crystal; space group; functional; result
α-CrPO4-type SrCo₂Fe(PO₄)₃; -; r2SCAN+U; "Co 3d orbital occupancy per atom 7.2; cobalt 3d band centre (filled states only, valence band top at zero) -2.53 eV; Fe 3d orbital occupancy per atom 5.6; iron 3d band centre (filled states only, valence band top at zero) -6.60 eV; P 3p orbital occupancy per atom 1.0; phosphorus 3p band centre (filled states only, valence band top at zero) -5.99 eV"
LaY₃Pt₈; P3m1; DFT-r2SCAN; "La 5d orbital occupancy per atom 2.3; occupied La 5d band center relative to the Fermi level -3.23 eV; La 4f orbital occupancy per atom 0.2; occupied La 4f band center relative to the Fermi level -2.49 eV; Y 4d orbital occupancy per atom 2.0; occupied Y 4d band center relative to the Fermi level -3.08 eV"
Mg₂CrV₃O₁₁; P1̄; r2SCAN+U; "Cr 3d orbital occupancy per atom 4.0; chromium 3d band centre (filled states only, valence band top at zero) -2.10 eV; V 3d orbital occupancy per atom 2.9; vanadium 3d band centre (filled states only, valence band top at zero) -3.80 eV; O 2p orbital occupancy per atom 4.9; oxygen 2p band centre (filled states only, valence band top at zero) -2.89 eV"
MoMn₂GaN; P4/mmm; DFT-r2SCAN; "Ga 4p orbital occupancy per atom 2.5; occupied Ga 4p band center relative to the Fermi level -3.58 eV; N 2p orbital occupancy per atom 4.2; occupied N 2p band center relative to the Fermi level -6.89 eV"
Sr4Ag2Ga; R-3m; DFT-r2SCAN; "Ag 4d orbital occupancy per atom 9.9; occupied Ag 4d band center relative to the Fermi level -4.80 eV; Ga 4s orbital occupancy per atom 1.7; occupied Ga 4s band center relative to the Fermi level -5.51 eV; Ga 4p orbital occupancy per atom 3.4; occupied Ga 4p band center relative to the Fermi level -0.83 eV"
La₅CuIn₄; P4/mmm; DFT-r2SCAN; "La 5d orbital occupancy per atom 2.2; occupied La 5d band center relative to the Fermi level -1.69 eV; La 4f orbital occupancy per atom 0.1; occupied La 4f band center relative to the Fermi level -1.06 eV; Cu 3d orbital occupancy per atom 9.7; occupied Cu 3d band center relative to the Fermi level -2.96 eV"
LiSc₃Pa₃S₈; R3̄m; DFT-r2SCAN; "Sc 3d orbital occupancy per atom 1.8; Pa 6d orbital occupancy per atom 2.7; Pa 5f orbital occupancy per atom 1.8; occupied Pa 5f band center relative to the Fermi level -1.33 eV; S 3p orbital occupancy per atom 4.5; occupied S 3p band center relative to the Fermi level -4.73 eV"
K₂Tl₂CrCl₆; C2/m; r2SCAN+U+rVV10; "K 3p orbital occupancy per atom 6.0; potassium 3p band centre (filled states only, valence band top at zero) -13.33 eV; Tl 6s orbital occupancy per atom 1.9; thallium 6s band centre (filled states only, valence band top at zero) -4.58 eV; Tl 6p orbital occupancy per atom 0.8; Cr 3d orbital occupancy per atom 4.6"
Ti₄AuSiN₂; P6̄m2; DFT-r2SCAN; "N 2p orbital occupancy per atom 4.1; occupied N 2p band center relative to the Fermi level -5.74 eV"
C₅H₆ClN₃O₃; P2₁/c; r2SCAN+rVV10; "N 2p orbital occupancy per atom 3.1; nitrogen 2p band centre (filled states only, valence band top at zero) -6.52 eV; Cl 3p orbital occupancy per atom 5.1; chlorine 3p band centre (filled states only, valence band top at zero) -3.35 eV"
Ba₂PdRuO₆; I4/m; DFT-r2SCAN; "Ba 5p orbital occupancy per atom 5.9; occupied Ba 5p band center relative to the Fermi level -11.31 eV; Pd 4d orbital occupancy per atom 8.4; occupied Pd 4d band center relative to the Fermi level -2.60 eV; Ru 4d orbital occupancy per atom 5.5; occupied Ru 4d band center relative to the Fermi level -4.67 eV"
C12H14O2S; P21; r2SCAN+rVV10; "C 2p orbital occupancy per atom 2.9; carbon 2p band centre (filled states only, valence band top at zero) -4.73 eV; H 1s orbital occupancy per atom 0.7; hydrogen 1s band centre (filled states only, valence band top at zero) -5.09 eV; O 2p orbital occupancy per atom 4.7; oxygen 2p band centre (filled states only, valence band top at zero) -3.02 eV"
SrGeV₂O₈; C2/m; DFT-r2SCAN; "Ge 4s orbital occupancy per atom 0.5; germanium 4s band centre (filled states only, valence band top at zero) -7.48 eV; Ge 4p orbital occupancy per atom 0.9; germanium 4p band centre (filled states only, valence band top at zero) -4.82 eV; V 3d orbital occupancy per atom 2.9; vanadium 3d band centre (filled states only, valence band top at zero) -3.05 eV"
NiPd₄Cu₅; P4/mmm; DFT-r2SCAN; "Ni 3d orbital occupancy per atom 8.9; occupied Ni 3d band center relative to the Fermi level -1.79 eV; Pd 4d orbital occupancy per atom 9.5; occupied Pd 4d band center relative to the Fermi level -2.53 eV; Cu 3d orbital occupancy per atom 9.8; occupied Cu 3d band center relative to the Fermi level -2.22 eV"
Ba₂Ir₃AuSn₄; P4̄m2; DFT-r2SCAN; "Sn 5s orbital occupancy per atom 1.5; occupied Sn 5s band center relative to the Fermi level -7.65 eV; Sn 5p orbital occupancy per atom 2.8; occupied Sn 5p band center relative to the Fermi level -3.15 eV"
Li₂Zr₂Ni₂GaAl; P4̄m2; DFT-r2SCAN; "Zr 4d orbital occupancy per atom 3.3; zirconium 4d band centre (filled states only, valence band top at zero) -1.59 eV; Ni 3d orbital occupancy per atom 8.8; nickel 3d band centre (filled states only, valence band top at zero) -1.76 eV; Ga 4s orbital occupancy per atom 1.2; gallium 4s band centre (filled states only, valence band top at zero) -6.43 eV"
Sr₃Sn₁₃; Amm2; DFT-r2SCAN; "Sn 5s orbital occupancy per atom 1.7; occupied Sn 5s band center relative to the Fermi level -6.74 eV; Sn 5p orbital occupancy per atom 2.6; occupied Sn 5p band center relative to the Fermi level -2.76 eV"
Fr₃K(TeO₃)₂; P3̄m1; r2SCAN+rVV10; "K 3p orbital occupancy per atom 6.0; potassium 3p band centre (filled states only, valence band top at zero) -11.45 eV; Te 5s orbital occupancy per atom 1.2; tellurium 5s band centre (filled states only, valence band top at zero) -8.00 eV; Te 5p orbital occupancy per atom 2.1; tellurium 5p band centre (filled states only, valence band top at zero) -3.44 eV"
Pd₈Ge₂Si; C2/m; DFT-r2SCAN; "Pd 4d orbital occupancy per atom 9.3; occupied Pd 4d band center relative to the Fermi level -3.11 eV; Ge 4s orbital occupancy per atom 1.4; occupied Ge 4s band center relative to the Fermi level -9.50 eV; Ge 4p orbital occupancy per atom 2.7; occupied Ge 4p band center relative to the Fermi level -4.36 eV"
LaRhCuAl5; Imm2; DFT-r2SCAN; "La 5d orbital occupancy per atom 2.2; occupied La 5d band center relative to the Fermi level -2.39 eV; La 4f orbital occupancy per atom 0.2; occupied La 4f band center relative to the Fermi level -1.62 eV; Rh 4d orbital occupancy per atom 8.5; occupied Rh 4d band center relative to the Fermi level -3.22 eV"
CaAgSn₂; Cmcm; DFT-r2SCAN; "Ag 4d orbital occupancy per atom 9.8; occupied Ag 4d band center relative to the Fermi level -5.40 eV; Sn 5s orbital occupancy per atom 1.6; occupied Sn 5s band center relative to the Fermi level -7.40 eV; Sn 5p orbital occupancy per atom 3.1; occupied Sn 5p band center relative to the Fermi level -2.88 eV"
NiMn₂Se₅; Cmcm; r2SCAN+rVV10; "Ni 3d orbital occupancy per atom 8.7; occupied Ni 3d band center relative to the Fermi level -2.32 eV; Mn 3d orbital occupancy per atom 5.4; occupied Mn 3d band center relative to the Fermi level -3.39 eV; Se 4p orbital occupancy per atom 4.5; occupied Se 4p band center relative to the Fermi level -3.30 eV"
CsAgMnTe₃; P2₁/m; r2SCAN+rVV10; "Te 5s orbital occupancy per atom 1.9; occupied Te 5s band center relative to the Fermi level -11.21 eV; Te 5p orbital occupancy per atom 4.7; occupied Te 5p band center relative to the Fermi level -2.62 eV"
C₆H₁₂N₄OS; P1̄; r2SCAN+rVV10; "N 2p orbital occupancy per atom 3.3; nitrogen 2p band centre (filled states only, valence band top at zero) -5.11 eV; S 3p orbital occupancy per atom 4.4; sulfur 3p band centre (filled states only, valence band top at zero) -1.51 eV"